| compound | space group | case | functional | remark | smallest-magnitude principal value of the ¹⁷O hyperfine tensor [MHz] | ¹⁷O HFC principal value A_ii (second largest in magnitude) [MHz] | largest-magnitude principal value of the ¹⁷O hyperfine tensor [MHz] | core correction A_1c to the ¹⁷O Fermi-contact hyperfine coupling [MHz] |
|---|---|---|---|---|---|---|---|---|
| alpha-Al2O3 | - | nearest-neighbor Ge_{Al}–F_{O} pair, charge +1, spin 1/2, about C1 symmetry, nucleus: O with 1 Ge at 1.88 Å and 3 Al at 1.89 to 2.05 Å, 1.88 Å from the atom with the most spin | HSE | this charge is never the stable one | -5.04 | -5.12 | -15.3 | 2.23 |
| monoclinic HfO2 | P21/c | nearest-neighbor S_{O}–Ba_{Hf} pair, charge +1, spin 1/2, on the O site with 3 Hf at a mean 2.08 Å, about C1 symmetry, nucleus: O with 1 S at 1.66 Å, 2 Hf at 2.19 to 2.27 Å and 1 Ba at 2.59 Å, 1.66 Å from the atom with the most spin | HSE | this charge is never the stable one | 1.12 | -2.65 | -65.2 | 16.2 |